First-principles data

Hf [P6₃/mmc], Co hopping between interstitial positions by PBEsol on r²SCAN geometries (remark: not checked against measurements; a lower path may be missing; activation energies built on it missed their lab check) → E_m along [001] 0.25 eV, upper limit on the migration energy for diffusion in all three dimensions 0.40 eV
dissociation of adsorbed N₂ into 2 N adatoms on Mo(110) with NH preadsorbed at 12.5 nm⁻², surface cell area 1.12 nm² by harmonic transition-state theory on optB88-vdW//rev-vdW-DF2 (remark: the same calculation in rev-vdW-DF2 missed its lab check on clean surfaces' barriers; the layer rearranges into a higher form than its reference, and a lower one may exist) → log10 of the forward rate constant in s⁻¹ at 200 °C -0.6, log10 of the forward rate constant in s⁻¹ at 300 °C 1.6, log10 of the forward rate constant in s⁻¹ at 400 °C 3.2, log10(k_rev/s⁻¹) at 300 °C, per site at unit coverages -12.0, common logarithm of the reaction probability per surface collision from the gas phase at 300 °C, layer blocking not included -9.3
O vacancy near the interface of the (001) face of monoclinic HfO₂ on amorphous SiO₂, 6.2 Å into the amorphous SiO2 from interface 2, at a site bonded to 2 Si, Fermi level at the VBM of monoclinic HfO2, against O2 molecules by HISS (remark: one site in one model; includes a wider rearrangement of the stack; not converged with the cell's size; not checked against measurements) → formation energy for a defect charge of +2 -0.76 eV
formation of C₂H₅* and an adsorbed hydrogen atom from C₂H₆* on silicon-terminated C49-type TiSi₂(021) (Miller indices for a < c < b) by harmonic transition-state theory on optB88-vdW//rev-vdW-DF2 (remark: the same calculation in rev-vdW-DF2 missed its lab check on barriers) → log10 of the forward rate constant in s⁻¹ at 200 °C -4.0, log10 of the forward rate constant in s⁻¹ at 300 °C -1.4, log10 of the forward rate constant in s⁻¹ at 400 °C 0.5, log10(k_rev/s⁻¹) at 300 °C, per site at unit coverages -3.8, reactive sticking coefficient at 300 °C (log10) -13.0
HfO₂/SiO₂ gate stack on Si(110), Si atom (bonded to 4 O at 1.60 to 1.63 Å; 1.4 Å into the amorphous SiO2 from the Si/SiO2 interface at the channel's upper face) in a stack by HSE06 (remark: one small model of the interface) → q_Si (IAO, ground state) 1.79 e
NiCl₂(101̄4) surface, reaction Ni(Me2amd)2* → Ni vacancy + Ni(Me2amd)2(g) (Me2amd = N,N'-dimethylacetamidinate) at a top Ni atom (originally bonded to 5 Cl), 1.44 nm² surface cell by r²SCAN+rVV10 (remark: not checked against measurements) → energy required for desorption of the etch product 3.41 eV
a-SiO₂ with Si-CH₃ species at an areal density of 4.1 nm⁻², etch step (*O)3Si(CH3) + H2O(g) → (*O)3Si(OH) + CH4(g) (H2O replacing CH3), Si site with initial Si-O bond lengths of 1.61, 1.64 and 1.66 Å and Si-C of 1.84 Å, cleavage of the 1.84 Å bond, 1.45 nm² surface cell by r²SCAN+rVV10 (remark: one patch of a glass that a learned potential made; one site of one small amorphous model) → slab valence band maximum (VBM) including surface states, relative to vacuum, before reaction -7.25 eV, vacuum-aligned LUMO level of the starting slab -1.11 eV, out-of-plane dipole change per cell at the transition state (relative to the surface before reaction, positive outwards) 0.20 e Å
Si–C bond cleavage by aqueous OH⁻ in the low-k organosilicate cluster model SiF₃-CH₃, 1 M etchant, 6 more waters treated explicitly, associative channel by r²SCAN-D4/SMD//B3LYP-D4 (remark: this method missed its lab check) → reactant-complex free energy at 25 °C, referenced to the free reactants 27.0 kJ mol⁻¹, Gibbs free energy of the first transition state (Si-O bond formation and H transfer) relative to the separated reactants at 25 °C 36.9 kJ mol⁻¹, G(adduct intermediate) − G(separated reactants) at 25 °C -41.5 kJ mol⁻¹, Gibbs energy of the second transition state relative to the separated reactants (Si-O forms, Si-C breaks and H transfer, 25 °C) 83.7 kJ/mol, relative free energy of the product complex (PC) at 25 °C, with the sum of the isolated reactants set to zero -145.2 kJ mol⁻¹